Calculated properties

crystal & symmetry & case & theory & remark & result \\
\hline
W2Ru3Al3 & Amm2, orthorhombic & - & PBEsol+DMFT & - & largest long-lived d-shell local moment in the paramagnetic state 0.086 Bohr magnetons; highest instantaneous on-site magnetic moment of the d electrons 1.513 Bohr magnetons; QP mass enhancement 1.077 \\
ilmenite-type ZnTiO3 & R-3 & - & PBEsol+DMFT & - & largest long-lived d-shell local moment in the paramagnetic state 0.037 Bohr magnetons; highest instantaneous on-site magnetic moment of the d electrons 1.173 Bohr magnetons \\
Fe2Ga2S5 & P-3m1, trigonal & +2.4% uniaxial strain along [11-20] & PBEsol+DMFT & not the ground state & largest long-lived d-shell local moment in the paramagnetic state 3.775 Bohr magnetons; highest instantaneous on-site magnetic moment of the d electrons 3.810 Bohr magnetons \\
HfZrTiN2 & R3m & - & PBEsol+DMFT & - & largest long-lived d-shell local moment in the paramagnetic state 0.073 Bohr magnetons; highest instantaneous on-site magnetic moment of the d electrons 1.489 Bohr magnetons; QP mass enhancement 1.074 \\
LaRhSn3 & I4mm, tetragonal & - & PBEsol+DMFT & - & largest long-lived d-shell local moment in the paramagnetic state 0.022 Bohr magnetons; highest instantaneous on-site magnetic moment of the d electrons 1.123 Bohr magnetons; QP mass enhancement 1.023 \\
Ba2MnH7 & Cm & on the lattice of Ba2ReH7 & PBEsol+DMFT & - & largest long-lived d-shell local moment in the paramagnetic state 0.067 Bohr magnetons; highest instantaneous on-site magnetic moment of the d electrons 1.502 Bohr magnetons \\
Hf2NiS4 & Cm, monoclinic & - & PBEsol+DMFT & - & largest long-lived d-shell local moment in the paramagnetic state 0.035 Bohr magnetons; highest instantaneous on-site magnetic moment of the d electrons 0.987 Bohr magnetons \\
Ta6V2CrCo3 & Immm, orthorhombic & - & PBEsol+DMFT & - & largest long-lived d-shell local moment in the paramagnetic state 0.500 Bohr magnetons; highest instantaneous on-site magnetic moment of the d electrons 1.792 Bohr magnetons; QP mass enhancement 1.522 \\
VRu2Si & Fm-3m, cubic & at 7.5 GPa & PBEsol+DMFT & not the ground state & largest long-lived d-shell local moment in the paramagnetic state 0.670 Bohr magnetons; highest instantaneous on-site magnetic moment of the d electrons 1.895 Bohr magnetons; QP mass enhancement 1.640 \\
Mo2RuAl & Immm, orthorhombic & - & PBEsol+DMFT & - & largest long-lived d-shell local moment in the paramagnetic state 0.068 Bohr magnetons; highest instantaneous on-site magnetic moment of the d electrons 1.748 Bohr magnetons; QP mass enhancement 1.119 \\
VPt2Al & Fm-3m & - & PBEsol+DMFT & - & largest long-lived d-shell local moment in the paramagnetic state 2.022 Bohr magnetons; highest instantaneous on-site magnetic moment of the d electrons 2.556 Bohr magnetons \\
PdNi2 & Fmmm, orthorhombic & - & PBEsol+DMFT & - & largest long-lived d-shell local moment in the paramagnetic state 0.488 Bohr magnetons; highest instantaneous on-site magnetic moment of the d electrons 1.051 Bohr magnetons; QP mass enhancement 2.747 \\
ScZrRuIr & F-43m, cubic & - & PBEsol+DMFT & - & largest long-lived d-shell local moment in the paramagnetic state 0.061 Bohr magnetons; highest instantaneous on-site magnetic moment of the d electrons 1.452 Bohr magnetons; QP mass enhancement 1.059 \\
CoPdCu2N & P4/mmm, tetragonal & -4.5% biaxial strain in the (001) plane, other dimensions held & PBEsol+DMFT & doubtful: differences from other cells or methods may come from unequal k-meshes, smearings or other settings & largest long-lived d-shell local moment in the paramagnetic state 1.315 Bohr magnetons; highest instantaneous on-site magnetic moment of the d electrons 1.667 Bohr magnetons \\
YMoO4 & C2/c, monoclinic & - & PBEsol+DMFT & - & largest long-lived d-shell local moment in the paramagnetic state 0.861 Bohr magnetons; highest instantaneous on-site magnetic moment of the d electrons 1.638 Bohr magnetons; QP mass enhancement 3.229 \\
AuCrS2 & R-3m, rhombohedral & -1% biaxial strain in the (10-10) plane & PBEsol+DMFT & - & largest long-lived d-shell local moment in the paramagnetic state 3.106 Bohr magnetons; highest instantaneous on-site magnetic moment of the d electrons 3.316 Bohr magnetons \\